Calculated properties

crystal	symmetry	system	functional	remark	result
Ag	Im-3m	-	r2SCAN+D3(BJ)	-	DOS within ~0.2 eV of EF 0.273 states/eV per atom; avg. Fermi velocity vF 14.29 10⁵ m/s; elastic tensor component C11 104.6 GPa; elastic tensor component C12 111.9 GPa; elastic tensor component C44 66.33 GPa
CoPd6Si	P4/mmm	-	GGA-PBEsol	-	total magnetic moment per atom 0.00 Bohr magnetons per atom
NaGdTiO4	Pbcm	-	PBE+U	-	E_form -3.35 eV per atom
wurtzite SnC	P6_3mc	-	GW (G0W0 from PBEsol)	-	calculated smallest direct gap 1.568 eV
NiCu2	Fm-3m	-	GGA-PBE	without LO-TO splitting	highest Γ-point phonon frequency 252 cm-1
GaAlN2	Pm	-1.2% biaxial strain in the (010) plane	GGA-PBEsol	-	calculated bandgap 3.00 eV
ZrMoMn2Ru4	R-3m	-1.5% biaxial strain in the (0001) plane	GGA-PBEsol	-	lattice strain perpendicular to the (0001) planes 1.238 %
WMoN2	P3m1	P3m1 order with 6% unlike pairs	GGA-PBEsol	-	DOS within ~0.4 eV of EF 0.381 states/eV per atom
ferroelectric orthorhombic ZrO2	-	+2% biaxial strain in the (001) plane	GGA-PBEsol	doubtful	electron band mass 2.16 m₀
InGa2P3	P63mc	-	GGA-PBE	-	elastic tensor component C13 30.68 GPa; elastic tensor component C33 156.3 GPa; elastic tensor component C44 34.44 GPa; Hill-averaged Poisson ratio 0.248; Vickers hardness (empirical model) 6.279 GPa; longitudinal wave velocity of the polycrystalline aggregate 5.410 km s⁻¹
GeS	R3m	-3% biaxial strain in the (0001) plane	GGA-PBEsol	-	minimum optical phonon frequency ω_min at the Γ point (imaginary modes negative) 136.4 cm-1
Fe8Ni4As5	I4/m	-	GGA-PBE	-	E_form -0.07 eV per atom
In8N7As	R3	-	HSE06@PBE	doubtful: the step to a band edge, which was taken from another method's bands, may not hold here	calculated smallest direct gap 0.262 eV
SnSiGe2	P3m1	P3m1 order with 33% unlike pairs	LAK	doubtful: it includes the strain energy of another functional's geometry	E_form 0.14 eV per atom
Ta2NbN3	P-6	+2% biaxial strain in the (10-10) plane	DFT-LDA	doubtful: the average over energy may be far from the value at the Fermi level itself, and can even change the other way	DOS within ~0.2 eV of EF 0.119 states/eV per atom
BaCaHf2O6	P4/mmm	at 10 GPa	GGA-PBEsol	doubtful	hole conductivity effective mass (directional harmonic mean) 1.198 m₀